Calculated properties

Crystal, Space group, System, Functional, Remark, Result
Si2N2O on Si(001), -, model's only Si atom bonded to two O and two Si in the Si in a stack, PBEsol on HSE06 geometries, atoms' shifts narrowly missed their lab check; one small model of the interface; the frozen core made Si's shifts 12% too large in test molecules, initial-state Si 2p binding-energy shift (relative to the mean line inside the Si) 1.21 eV
"Al0.67Sc0.33N in the flat-layer P6_3/mmc-type hexagonal structure (planarity imposed), 8.33% of cation sites occupied by B", -, "fully relaxed, single Al28Sc16B4N48 SQS", r2SCAN+rVV10, the same calculation in HSE06 missed its lab check, computed band gap (counting any defect levels) 1.9 eV
neutral V atom interacting with a neutral Te atom in vacuum, -, "lowest electronic state found, relative to the separated-atom limit", scalar-relativistic PBE0, not checked against measurements, two-body interaction energy at 0.7 Å separation 625.5 eV; two-body interaction energy at 0.8 Å separation 391.7 eV; two-body interaction energy at 0.9 Å separation 257.4 eV; two-body interaction energy at 1 Å separation 171.7 eV; two-body interaction energy at 1.1 Å separation 113.9 eV; two-body interaction energy at 1.2 Å separation 74.25 eV
"slab model of the orthorhombic Pca21 Hf0.5Zr0.5O2 (110) surface (free-standing, 8 cation layers)", -, "P ∥ c, alternating Hf/Zr planes, 3 NH3(ads)/37 Å² on each face", r2SCAN+rVV10, not checked against measurements, average bond length of surface NH2 bridging 2 metal atoms 2.30 Å; average Bader charge on surface NH2 groups coordinated to 2 metal atoms -0.62 e; avg. Bader charge of surface NH3 (no cation bonds) 0.00 e; ⟨M–NH3⟩ bond length for surface NH3 on 1 metal center 2.32 Å; mean net Bader charge of NH3 attached to 1 cation at the surface 0.06 e; average bond length of 3-fold coordinated surface O 2.11 Å
ZnO (P63mc) with Mo on 2.78% of the Zn sites (1.2×10²¹ cm⁻³), -, "periodic array of neutral dopants, at the undoped r2SCAN lattice, site symmetry 3m, no spin-orbit coupling", HSE06 on r2SCAN geometries, not checked against measurements, "VBM shift upon doping, with host-core alignment -0.022 eV; retained spectral weight at the valence band maximum (VBM) 81 %; percentage contribution of molybdenum to the valence band maximum (VBM) 0.1 %; valence band edge spin splitting (minority minus majority) 0.043 eV; conduction-band shift ΔEc relative to the undoped crystal, aligned at the host cores -0.248 eV; Bloch spectral weight of the CB edge 97 %"
interstitial boron within the layer of free-standing single-layer 2H-WSe2, -, -, HSE06, -, most stable charge state for EF at midgap 0.00 e; maximum stable charge state 1 e; lowest thermodynamically stable charge state -1 e
sapphire (alumina), -, "Fe_Al, charge -2, spin 3/2, about C3 symmetry, nucleus: O with 4 Al at 1.85 to 1.97 Å, 3.23 Å from the atom with the most spin, mean of 3 alike", DD-PBE0 on HSE06 geometries, -, ¹⁷O hyperfine coupling (Axx + Ayy + Azz)/3 -0.26 MHz; ¹⁷O dipolar hyperfine coupling T (A∥ = a_iso + 2T) -0.38 MHz; eQV_zz/h at the ¹⁷O nucleus 2.32 MHz; Voronoi spin population of the atom 0.003 electrons
the gas-phase ion-pair formation e⁻ + ZnBr → Zn⁺ + Br⁻ + e⁻, -, -, PBE0-D3(BJ)//ωB97X-D3(BJ), not checked against measurements, thermodynamic threshold energy at 0 K 7.79 eV
am-InGaZnO4, -, "In atom (bonded to 6 O; 3.23 Å from the defect) at interstitial H (charge -1; as a hydroxyl; nearest metals Ga at 2.6 Å, Zn at 2.6 Å, Zn at 2.8 Å, In at 2.9 Å and In at 3.1 Å)", r2SCAN, "not checked against measurements; a learned potential made the glass; metals trap two of the electrons, and in HSE06 such forms are almost never as stable as charge +1; without the cell's charged background, about 0.2 eV higher per unit of positive charge; with the core hole its sign may differ", "In 1s binding energy shift without final-state effects, relative to the In average in the defect-free film 0.27 eV; initial-state In 1s core-level shift (CLS) from the same atom's binding energy in the pristine structure -0.09 eV"
B2LuRh3, P6/mmm, -, r2SCAN + Boltzmann transport, this method missed its lab check; the mean free path is too short for Boltzmann transport to be reliable, "electron mean free path λ along a at 295 K, from the ρλ product and the phonon-limited resistivity 3.57 nm; c-axis electron mean free path at 295 K, ρλ/ρph 3.58 nm; λe along a (current-weighted, T = 295 K) 4.66 nm; current-weighted average electronic mean free path in the c direction at 295 K 4.69 nm"
gaseous TiF4(AsH3), -, name: (arsine)tetrafluorotitanium, binary-encounter-Bethe (BEB) theory on Hartree-Fock orbitals with an ωB97M-V threshold, not checked against measurements; Hartree-Fock's electronic state may differ from DFT's, 12 eV total electron ionisation (EI) cross-section 0.109 Å²; 15 eV total electron ionisation (EI) cross-section 0.514 Å²; 20 eV total electron ionisation (EI) cross-section 2.06 Å²; 30 eV total electron ionisation (EI) cross-section 5.56 Å²; 50 eV total electron ionisation (EI) cross-section 8.90 Å²; 70 eV total electron ionisation (EI) cross-section 10.1 Å²
β-silicon nitride, -, "B_N, Wyckoff 2c, CN = 3 (Si), d_avg = 1.73 Å", HSE06, -, lowest stable defect charge state -2 e
"slab model of the orthorhombic Pca21 HfO2 (011) surface (free-standing, 8 cation layers)", -, "polar direction [001], 1×2 periodicity, OH⁻/H⁺ adsorbed on the positive/negative surface, 3 of each ion per 74 Å² cell", r2SCAN+rVV10, not checked against measurements; it may have no barrier to the lower form; only metastable, mean QTAIM charge of the cations in cation plane 1 from the surface at the positive end of the polarization 2.61 e; mean QTAIM charge of the cations in cation plane 2 from the surface at the positive end of the polarization 2.64 e; mean QTAIM charge of the cations in cation plane 3 from the surface at the positive end of the polarization 2.65 e; mean QTAIM charge of the cations in cation plane 4 from the surface at the positive end of the polarization 2.65 e; mean QTAIM charge of the cations in cation plane 5 from the surface at the positive end of the polarization 2.66 e; mean QTAIM charge of the cations in cation plane 6 from the surface at the positive end of the polarization 2.65 e
polar orthorhombic Pca2₁ ZrO2 with Y on an Zr site paired with a vacant O site at the 180° domain wall on (010), -, "tetragonal order retained and polar layers in registry across the DW, defect charge +1, sites (0, 0, 0) and (-0.25, -0.25, -0.25) of the nonpolar reference cell, O site coordination 3, 1 pair/54 Å² of DW, DW propagation by intra-tetrahedral O displacement", PBEsol on r2SCAN+rVV10 geometries, "not checked against measurements; the defect's form is only metastable; the wall slides freely from some places; only estimated from the clean wall's barrier; uncorrected for its images' field, which can attract the wall", "highest overall energy barrier for domain-wall motion past the defect in the easier direction 1.220 eV; overall energy barrier for the domain wall to pass the defect, harder direction 1.267 eV"
"clean Ru(0001) vs. a-Si3N4, σ(NH2) = 4.3 nm⁻², σ(NH) = 4.3 nm⁻²", -, "initial uptake of MoF6 with no inhibitor, 10 Pa precursor partial pressure", transition-state theory on r2SCAN+rVV10 (no better than guessing on published processes), "this method missed its lab check on sticking probabilities; first steps on ideal surfaces, not a film's selectivity; one patch of a glass that a learned potential made; the slab has a lower form; this approach missed its lab check on selectivity", log10(R_Ru(0001)/R_Si3N4) for uptake at 250 °C 0.2; log10(R_Ru(0001)/R_Si3N4) for uptake at 400 °C 1.0; log10(R_Ru(0001)/R_Si3N4) for uptake at 550 °C 1.6
hydroxylated (101) face of α-cristobalite (SiO2) bearing 4.9 Q³ silanols per nm², -, "etch step (*O)3ZrF + HF(g) + H2O(g) → (*O)2ZrF2···*OH + H2O(g) (HF adding across the Zr-O back bond, with H2O as the proton's relay; Zr in place of the reacting Si atom), 1.63 nm² surface cell", HSE06-D3(BJ)//r2SCAN+rVV10, not checked against measurements, reaction energy from separated reactants to separated products -0.89 eV; ΔE on going from isolated reactants to isolated products at the preferred site among those tested -1.24 eV; ΔE (separated reactants → adsorbed products) -1.70 eV
gaseous CH2CHO⁻, -, "singlet, anion of: vinoxy radical", ωB97X-D3(BJ), -, zero-point vibrational energy (ZPVE) 1.147 eV; lowest vibrational frequency in the harmonic approximation 491 cm-1; harmonic wavenumber of the highest-frequency mode 3204 cm-1
AgInLi2, F-43m, -, r2SCAN, not checked against measurements, In p contribution to the projected density of states at the Fermi level 70 %
a-In–Ga–Zn–O with cation ratio In:Ga:Zn = 4:2:3, -, "In atom (bonded to 5 O; 3.76 Å from the defect) at an O vacancy holding two H (charge +2; as one H on metal and a hydroxyl; the missing O was bonded to 4 In; nearest metals In at 2.1 Å, In at 2.3 Å, In at 2.6 Å, In at 2.6 Å and In at 3.3 Å)", LAK on r2SCAN geometries, "such values missed their lab check, which had only other elements; a learned potential made the glass", C_Q(¹¹⁵In) -258 MHz
bare W(110), -, "reaction ZrCp(NMe2)3 → C11H22N3Zr* + H* (by C-H scission; ZrCp(NMe2)3 = (cyclopentadienyl)tris(dimethylamido)zirconium) at a full inhibitor layer of aniline (bound by aniline → C6H6N* + ½ H2; 2.0 per nm²), 1.48 nm² cell, gas at 10 Pa", transition-state theory on optB88-vdW//r2SCAN+rVV10, not checked against measurements; with estimated vibrations, log10 of the back-reaction rate constant in s⁻¹ at 250 °C 6.2; decadic logarithm of the reaction probability per incident molecule at 250 °C -5.6
ligand redistribution MoF6(g) + Zn(C2H5)2(g) → Mo(C2H5)F5(g) + Zn(C2H5)F(g), -, -, PBE0-D3(BJ)//ωB97X-D3(BJ), not checked against measurements, "Δ‡H at 298 K (singlet PES, referenced to separated reactants) 32.8 kJ mol⁻¹"
gaseous RhCp(CO)(PF3)⁻, -, "doublet, anion of: carbonyl(cyclopentadienyl)(trifluorophosphine)rhodium", ωB97X-D3(BJ), -, Hirshfeld spin on the bound CO 0.17; Hirshfeld spin population on the trifluorophosphine ligand 0.10
"Ge(100)-(2×1), with one H on each dimer atom", -, "etch step (*Ge)2(*GeH)GeH + HF(g) + H2O(g) → (*Ge)2GeHF + *GeH2 + H2O(g) (HF breaking the Ge-Ge dimer bond, with H2O as the proton's relay), 1.28 nm² cell", transition-state theory on HSE06-D3(BJ)//r2SCAN+rVV10 with a ωB97M-V cluster correction, r2SCAN+rVV10 missed its lab check on barriers, common logarithm of the rate coefficient in s⁻¹ for crossing the barrier from the adsorbed state at 25 °C -14.1; common logarithm of the rate coefficient in s⁻¹ for crossing the barrier from the adsorbed state at 250 °C -3.0; common logarithm of the rate coefficient in s⁻¹ for crossing the barrier from the adsorbed state at 600 °C 2.8
gas-phase ion-pair formation e⁻ + RuCpMe(CO)2 → RuCpMe(CO)⁻ + CO⁺ + e⁻, -, -, PBE0-D3(BJ)//ωB97X-D3(BJ), not checked against measurements, thermodynamic threshold energy at 0 K 14.91 eV